Computed values

terbium copper silicide (TbCuSi₂) [Cmcm, #63] was studied in DFT-r2SCAN, where its density equals 6.87 g/cm³, its energy above competing phases equals 32 meV/atom and its states at Fermi level equals 0.19 per eV per atom.
InRuO4 [P2/c] was studied in DFT-r2SCAN, where its bulk modulus equals 188 GPa.